Computed values

Ni₃PdCo (112̄0) surface in R3m, film 6.3 angstroms in thickness | DFT (LDA) (remark: doubtful: it includes the strain energy of another functional's geometry) | γ_surf: 2.76 J/m^2
Rh₃MgCa₂ (101̄0) surface in P6₃/mmc, film 14.2 angstroms in thickness | vdW-DF3-opt1 (remark: doubtful: it includes the strain energy of another functional's geometry) | γ_surf: 1.42 J/m^2
IrMnMoSi (110) surface in F4̄3m, film 6.3 angstroms in thickness | DFT-PBEsol (remark: doubtful) | γ_surf: 2.58 J/m^2
Sr2CaZn9 in C2/m, (100) surface, 4.5 Å film | DFT-HSE06 (remark: doubtful: it includes the strain energy of another functional's geometry) | γ_surf: 0.66 J/m^2
MgGeN2 in I-42d, (110) surface, 10.0 Å film | DFT-r2SCAN | γ_surf: 1.94 J/m^2
dinickel silicide (Ni₂Si) in P4/nmm, (100)-oriented surface, film 15.3 angstroms in thickness | MS1 (remark: doubtful: it includes the strain energy of another functional's geometry) | γ_surf: 2.06 J/m^2
In₃CuPd₂La₃ (101̄0) surface in P6̄2m, film 6.6 angstroms in thickness | PET-OMAD-S (machine-learned potential) | γ_surf: 1.06 J/m^2
MoYO₃ (100) surface in Pnma, film 11.8 angstroms in thickness | PET-OMat-S (machine-learned potential) (remark: not the ground state) | γ_surf: 1.43 J/m^2